{"formula": "TiAu6Ag", "sg": "C2/m", "xc": "GGA-PBEsol", "average DOS within approximately ±0.2 eV of the Fermi level [states/eV per atom]": 0.507}
{"formula": "Cu1 Hf1 Ti1", "sg": "P4/nmm", "xc": "DFT-LDA", "average DOS within approximately ±0.2 eV of the Fermi level [states/eV per atom]": 0.644}
{"formula": "Co5 P2 Y2", "sg": "P4/mmm", "xc": "WC", "remark": "doubtful", "average DOS within approximately ±0.2 eV of the Fermi level [states/eV per atom]": 0.706}
{"formula": "Hf4Co2Cu", "sg": "R-3m", "xc": "DFT-LDA", "average DOS within approximately ±0.2 eV of the Fermi level [states/eV per atom]": 1.026}